Sc6InGa2S3 (C2/m) by PBEsol => density of states within about 0.4 eV of the Fermi level 0.467 states/eV per atom
CaPd$_2$Pb (Immm, no. 71) by LDA => density of states within about 0.4 eV of the Fermi level 0.475 states/eV per atom
ZnTe (P63/mmc) by PBEsol => density of states within about 0.4 eV of the Fermi level 0.341 states/eV per atom
NbMoV$_2$C$_2$ (P4mm, no. 99) by PBEsol => density of states within about 0.4 eV of the Fermi level 0.606 states/eV per atom, highest zone-centre vibration of the computed cell 720.8 cm⁻¹
Ba$_2$SrLa$_3$Ca$_6$ (I4mm, no. 107) by optB86b-vdW => density of states within about 0.4 eV of the Fermi level 1.585 states/eV per atom
germanium ditelluride (P2$_1$/c, no. 14), external pressure of 3 GPa by r2SCAN+D3(BJ)+SOC => density of states within about 0.4 eV of the Fermi level 0.210 states/eV per atom
hcp iron by TASK => density of states within about 0.4 eV of the Fermi level 1.191 states/eV per atom
AlB2P3 (P3m1) by PBEsol => density of states within about 0.4 eV of the Fermi level 0.114 states/eV per atom
Pt$_4$Rh$_6$LiAu (I4/mmm, no. 139) by vdW-DF => density of states within about 0.4 eV of the Fermi level 1.395 states/eV per atom
Sn$_5$GeSi$_3$C$_3$ (Cm, no. 8), +1% isotropic strain within the (010) plane by vdW-DF3-opt1 => density of states within about 0.4 eV of the Fermi level 0.127 states/eV per atom
Cu$_4$SnPbTe$_6$ (Cm, no. 8) by N12 => density of states within about 0.4 eV of the Fermi level 0.365 states/eV per atom
La$_2$Sc (Cmcm, no. 63) by PBEsol => density of states within about 0.4 eV of the Fermi level 1.700 states/eV per atom, Drude plasma energy (mean over directions) 3.404 eV, resistivity times mean free path, ρλ (mean over directions) 11.97 10⁻¹⁶ Ω m²
CaCuSb (P4/nmm) by LDA => density of states within about 0.4 eV of the Fermi level 0.176 states/eV per atom
NaLi2Se8S (Imm2) by HSE06 => density of states within about 0.4 eV of the Fermi level 0.236 states/eV per atom
InP (P63/mmc) by r2SCAN => density of states within about 0.4 eV of the Fermi level 0.324 states/eV per atom, highest zone-centre vibration of the computed cell 261.6 cm⁻¹
IrRhPt$_{10}$ (C2/m, no. 12) by LDA (VWN) => density of states within about 0.4 eV of the Fermi level 1.519 states/eV per atom
NaTiFeBiO$_6$ (R3, no. 146) by r2SCAN => density of states within about 0.4 eV of the Fermi level 0.208 states/eV per atom, spin polarisation near the Fermi level 98.73 %, highest zone-centre vibration of the computed cell 757.9 cm⁻¹, largest spin moment on one atom 3.346 μB
NiRhAl3 (Cmcm) by mBEEF => density of states within about 0.4 eV of the Fermi level 0.350 states/eV per atom, energy of mixing from Ni2Al3 and Rh2Al3 in the I4/mmm structure 11.25 meV/atom
MoWS$_6$ (C2/m, no. 12) by GFN1-xTB (tight binding) => density of states within about 0.4 eV of the Fermi level 0.540 states/eV per atom, shear modulus (Hill average) 43.08 GPa, Young's modulus (Hill average) 107.4 GPa, highest zone-centre vibration of the computed cell 446.5 cm⁻¹, Poisson's ratio (Hill average) 0.246, longitudinal speed of sound in a polycrystal 5.025 km/s
Y$_2$CrN (C2/m, no. 12) by r2SCAN => density of states within about 0.4 eV of the Fermi level 0.531 states/eV per atom, spin polarisation near the Fermi level 4.30 %, highest zone-centre vibration of the computed cell 403.8 cm⁻¹, largest spin moment on one atom 4.171 μB
Cu3Ge (Pm-3m) by r2SCAN => density of states within about 0.4 eV of the Fermi level 0.295 states/eV per atom
ZrScRh$_{10}$ (C2/m, no. 12) by HSE06 => density of states within about 0.4 eV of the Fermi level 0.760 states/eV per atom, energy of mixing from ZrRh5 and ScRh5 in the Cmmm structure 1.595 meV/atom
ZrTi$_3$N$_2$ (Imma, no. 74) by PBEsol => density of states within about 0.4 eV of the Fermi level 0.533 states/eV per atom
PtTe$_5$ (P$\bar{1}$, no. 2) by BEEF-vdW => density of states within about 0.4 eV of the Fermi level 0.423 states/eV per atom